Computed values

Crystal, Space group, Functional, Result
LiNiO2, C2/c, PBEsol+DMFT, largest lasting moment of a d shell in the paramagnet 0.999 μB; largest instantaneous moment of a d shell 1.353 μB
Mn1 Rh1 Zr2, Cmmm, PBEsol+DMFT, largest lasting moment of a d shell in the paramagnet 0.283 μB; largest instantaneous moment of a d shell 1.867 μB; mass enhancement of the quasiparticles 1.223